DFT results

## L11 PtCu (#166), (11$\bar{2}$0) facet, film thickness 8.2 Å
DFT-PBE results
N(E) within ~0.2 eV of E$_{F}$: 0.863 states/eV per atom

## WAs$_{2}$ (#12), (100) facet, film thickness 8.0 Å
DFT-PBEsol results
N(E) within ~0.2 eV of E$_{F}$: 0.680 states/eV per atom

## WGeSi (#65)
DFT-PBE results
N(E) within ~0.2 eV of E$_{F}$: 0.196 states/eV per atom

## Ce2NiSi3 (P-6m2), (11-20) surface, 4.0 Å film
DFT-r2SCAN results
N(E) within ~0.2 eV of E$_{F}$: 1.605 states/eV per atom

## Co3Se4 (C2/m), (001) surface, 15.8 Å film
DFT-PBEsol results
N(E) within ~0.2 eV of E$_{F}$: 0.829 states/eV per atom
spin polarization near E$_{F}$: -5.74 %
largest atomic spin magnetic moment: 0.519 Bohr magnetons

## Sr$_{2}$Cu$_{6}$P$_{5}$ (#139), (101) facet, film thickness 12.2 Å
DFT-PBE results
N(E) within ~0.2 eV of E$_{F}$: 0.271 states/eV per atom

## RuNiGe$_{2}$ (#11)
DFT-PBE results
N(E) within ~0.2 eV of E$_{F}$: 0.415 states/eV per atom

## Co$_{2}$AsI (#187), (11$\bar{2}$0) facet, film thickness 7.2 Å
DFT-PBEsol results
N(E) within ~0.2 eV of E$_{F}$: 1.231 states/eV per atom

## L10 MnGa (#123), (110) facet, film thickness 9.6 Å
PBE+rVV10L results
N(E) within ~0.2 eV of E$_{F}$: 0.681 states/eV per atom
spin polarization near E$_{F}$: -15.24 %
largest atomic spin magnetic moment: 3.241 Bohr magnetons

## Ni$_{2}$AgSn (#225)
DFT-PBEsol results
N(E) within ~0.2 eV of E$_{F}$: 0.551 states/eV per atom
⟨v$_{F}$⟩: 6.293 10⁵ m/s

## Au
DFT-PBEsol results
N(E) within ~0.2 eV of E$_{F}$: 0.285 states/eV per atom
⟨v$_{F}$⟩: 13.39 10⁵ m/s

## half-Heusler DyPtBi
PBE+U results
N(E) within ~0.2 eV of E$_{F}$: 2.562 states/eV per atom
⟨v$_{F}$⟩: 0.507 10⁵ m/s
spin polarization near E$_{F}$: -93.60 %
largest atomic spin magnetic moment: 4.822 Bohr magnetons

## Re$_{3}$Co, (10$\bar{1}$0)-oriented film, around 9 Å in thickness
DFT (LDA) results
N(E) within ~0.2 eV of E$_{F}$: 0.893 states/eV per atom

## VMnC (#119), (100) facet, film thickness 5.9 Å
PW91 results
remark: doubtful
N(E) within ~0.2 eV of E$_{F}$: 1.024 states/eV per atom

## TaMn$_{2}$Al (#225)
DFT-PBE results
N(E) within ~0.2 eV of E$_{F}$: 0.733 states/eV per atom
⟨v$_{F}$⟩: 2.352 10⁵ m/s
spin polarization near E$_{F}$: -98.64 %
largest atomic spin magnetic moment: 1.260 Bohr magnetons

## L12 Fe3Pd (Pm-3m), (111) surface, 4.3 Å film
DFT-PBE results
N(E) within ~0.2 eV of E$_{F}$: 1.354 states/eV per atom
spin polarization near E$_{F}$: -66.19 %
largest atomic spin magnetic moment: 2.954 Bohr magnetons

## Li$_{2}$MnCoAs$_{2}$ (#115), (001) facet, film thickness 6.2 Å
DFT-PBE results
remark: doubtful
N(E) within ~0.2 eV of E$_{F}$: 0.542 states/eV per atom
spin polarization near E$_{F}$: -20.71 %
largest atomic spin magnetic moment: 2.271 Bohr magnetons

## Fe3Ni2 (C2/m)
DFT-PBEsol results
N(E) within ~0.2 eV of E$_{F}$: 1.115 states/eV per atom
largest atomic spin magnetic moment: 2.497 Bohr magnetons
measured: Fe0.6Ni0.4 (alloy, Fm-3m): ordered moment = 2.44 μB (polycrystal, for Fe, 298 K, disordered, neutron scattering)

## PbGa$_{2}$GeTe$_{2}$ (#12), two-dimensional crystal, 1 monolayer
rev-vdW-DF2 results
N(E) within ~0.2 eV of E$_{F}$: 0.050 states/eV per atom

## TiSb2 (I4/mcm), (101) surface, 6.5 Å film
DFT (LDA) results
N(E) within ~0.2 eV of E$_{F}$: 0.749 states/eV per atom

## rutile VO$_{2}$ (#136)
DFT-r2SCAN results
remark: doubtful
N(E) within ~0.2 eV of E$_{F}$: 0.826 states/eV per atom

## Pt$_{2}$Ga$_{3}$ (#164), (0001) facet, film thickness 10.4 Å
DFT-PBEsol results
remark: doubtful
N(E) within ~0.2 eV of E$_{F}$: 0.244 states/eV per atom

## CoB (Pnma), (001) surface, 3.9 Å film
DFT-PBE results
N(E) within ~0.2 eV of E$_{F}$: 1.230 states/eV per atom

## Cu, (110) film, about 9 Å thick, with Au for the outermost Cu
DFT-r2SCAN results
remark: doubtful
N(E) within ~0.2 eV of E$_{F}$: 0.272 states/eV per atom

## Ti2Ag (I4/mmm), (001) surface, 5.9 Å film
DFT-PBE results
N(E) within ~0.2 eV of E$_{F}$: 2.322 states/eV per atom

## RuCoSi2, (001) film, about 9 Å thick, with Ir for the outermost Ru
DFT-PBE results
N(E) within ~0.2 eV of E$_{F}$: 0.575 states/eV per atom

## MnP-type NiSi, (001) facet, film thickness 13.8 Å
DFT-PBE results
N(E) within ~0.2 eV of E$_{F}$: 0.405 states/eV per atom

## MnZnTe$_{2}$, (10$\bar{1}$0)-oriented film, around 11 Å in thickness
DFT-PBE results
N(E) within ~0.2 eV of E$_{F}$: 0.387 states/eV per atom
spin polarization near E$_{F}$: 2.59 %
largest atomic spin magnetic moment: 4.176 Bohr magnetons

## AuCuSn$_{2}$ (#58), (010) facet, film thickness 10.9 Å
PBE+D3 results
remark: doubtful
N(E) within ~0.2 eV of E$_{F}$: 0.424 states/eV per atom

## PtCu$_{2}$ (#12), (100) facet, film thickness 11.9 Å
DFT-PBE results
N(E) within ~0.2 eV of E$_{F}$: 0.528 states/eV per atom

## NiAs-type TiS, (10$\bar{1}$0) facet, film thickness 8.3 Å
DFT-PBEsol results
N(E) within ~0.2 eV of E$_{F}$: 1.134 states/eV per atom

## CoCu (#194), (10$\bar{1}$0) facet, film thickness 4.3 Å
DFT-PBE results
N(E) within ~0.2 eV of E$_{F}$: 0.946 states/eV per atom
spin polarization near E$_{F}$: -62.80 %
largest atomic spin magnetic moment: 1.758 Bohr magnetons